First-principles data

sX-LDA predicts that Ta3V3O13 (space group Cm) has a theoretical largest eigenvalue gap in the neighborhood of the Fermi level of 2.538 eV, a theoretical energy gap between occupied and unoccupied states of 2.538 eV and a maximum local spin moment of 1.924 μ_B. DFT-r2SCAN predicts that LaCu₄In (space group #216) has a lattice parameter along the a axis of 7.362 Å. DFT (LDA) predicts that Pt₄NiPd₃Au₄Ga₄ (space group #107) has a theoretical band gap Eg of 0.00 eV. vdW-DF predicts that a v_Ir⁰ center in VIrO₅ (space group #15) (28 atoms per supercell) has a density of electronic states g(E) within roughly 0.4 eV on either side of the Fermi level of 0.440 states/eV per atom, a total spin moment ms of the cell of 0.091 μ_B and a maximum local spin moment of 0.043 μ_B. PET-OMAD-S (machine-learned potential) gives a Sc_Au⁰ center in Sc₄AuZnGa₂ (space group #166) (32-atom host supercell, chemical potentials taken from the elemental phases) a formation energy E_f of 1.86 eV. PET-OMAD-S (machine-learned potential) gives V₂Mo₂Al₃ (space group #166) an E_f of -0.15 eV/atom. HISS predicts that the (100) surface of YSc4AlN6 (space group C2/m) (9.5 Å film) (remark: doubtful: the cell's symmetry or starting geometry may have kept it from a lower structure) has a theoretical direct band gap of 2.166 eV. r2SCAN+rVV10 predicts that a Ni_Al center (8-fold site) in Pd₅Al₃ (space group #55) (substituted fraction x = 1/12) has a density of electronic states g(E) within roughly 0.4 eV on either side of the Fermi level of 0.277 states/eV per atom. DFT-PBEsol gives a Pd_Si center in η-Fe₅Si₃ (16.7% Pd substitution) a lattice parameter along the a axis of 6.761 Å, a c-axis length of 4.617 Å, an average distance from the impurity site to the 11 nearest atoms of 2.544 Å and a ΔV_atom/V_atom of 4.946 %. r2SCAN+D4+SOC gives a neutral Se-on-Te antisite in K2Li2SeTe (space group P4mm) (48-atom cell) a theoretical largest eigenvalue gap in the neighborhood of the Fermi level of 2.768 eV and a theoretical energy gap between occupied and unoccupied states of 2.768 eV. DFT (LDA) gives Pd₂Hf₃Si₄ (space group #12) a density of electronic states g(E) within roughly 0.4 eV on either side of the Fermi level of 0.377 states/eV per atom. DFT-PBEsol predicts that a N_O center (site 2 of 6) in MgScTaO₅ (space group #38) (substituted fraction x = 1/30) has a substitution energy of 5.23 eV. DFT-r2SCAN predicts that the (001) surface of Rh5Pt4 (space group I4/mmm) (7.7 Å film) has a surface energy γ of 2.37 J/m². MS-B86bl gives Pd4AuZn5 (space group P4/mmm) a density of electronic states g(E) within roughly 0.2 eV on either side of the Fermi level of 0.258 states/eV per atom. DFT-HSE06 predicts that a film with its surfaces parallel to the (100) planes of HfZrCoAs (thickness: approx. 10 Å, indexing: ordered cell, substitution: P for outermost As) has a density of electronic states g(E) within roughly 0.2 eV on either side of the Fermi level of 0.401 states/eV per atom, a spin polarization near EF of 25.58 % and a maximum local spin moment of 1.585 μ_B. DFT-r2SCAN predicts that the (101) surface plane of RuCo₄Al₅ (space group #123) (11.2-Å-thick slab) (remark: doubtful) has a magnetization M of 0.26 μ_B/atom. r2SCAN+D3(BJ) gives a v_Ti⁰ center (site 1 of 2) in Ti₄V₃C₂N₅ (space group #2) (28 atoms per supercell) a density of electronic states g(E) within roughly 0.4 eV on either side of the Fermi level of 0.398 states/eV per atom. PET-OMAD-S (machine-learned potential) predicts that neutral antisite vanadium on the iridium sublattice (next to 8 Ir, 2 Rh and 2 V) in VIr₆Rh (space group #123) (32-atom host supercell, chemical potentials taken from the elemental phases) has a formation energy E_f of -1.02 eV. DFT-HSE06 gives Ta5MoIr6 (space group Amm2) (far pair) (remark: doubtful: it includes the strain energy of another functional's geometry) a pair binding energy (negative = bound) of 0.162 eV. HSE03 predicts that the (010) surface plane of La₅Ag₄ (space group #12) (6.0-Å-thick slab) has an electron work function of 3.03 eV. DFT-HSE06 predicts that a Sb_As center (site 3 of 3) in La₂Cu₃AuAs₄ (space group #21) (substituted fraction x = 1/12) has a density of electronic states g(E) within roughly 0.4 eV on either side of the Fermi level of 0.141 states/eV per atom. DFT-HSE06 predicts that the (100) surface plane of Pt₄Cu₃Al (space group #12) (9.9-Å-thick slab) has a density of electronic states g(E) within roughly 0.2 eV on either side of the Fermi level of 0.257 states/eV per atom. PBEsol+D3 predicts that Cu substituting for Pb in zero-dimensional perovskite Cs4PbBr6 (space group R-3c) (1 in 4) (remark: doubtful: it includes the strain energy of another functional's geometry) has a substitution energy of 2.93 eV. DFT-PBEsol predicts that the (100) surface of La3Ni2N3P2 (space group I4/mmm) (3.8 Å film) has a surface energy γ of 1.27 J/m².